| Formula | Symmetry | System | Functional | Near-Fermi-level density of states (DOS, window half-width ≈ 0.4 eV) [states/eV per atom] |
|---|---|---|---|---|
| Ga₂SiO | Fdd2, no. 43 | - | DFT (PBEsol) | 0.110 |
| LaIr₂Al₃ intermetallic | Cmcm, no. 63 | - | HSE12 | 0.350 |
| SrMg₅Zn₂ intermetallic | Immm, no. 71 | neutral Mg vacancy (9-fold site), 24-atom cell | r2SCAN meta-GGA | 0.458 |
| In₄GeS₃ | I4/mmm, no. 139 | neutral In vacancy (next to 2 Ge and 4 S), 32-atom cell | r2SCAN meta-GGA | 0.209 |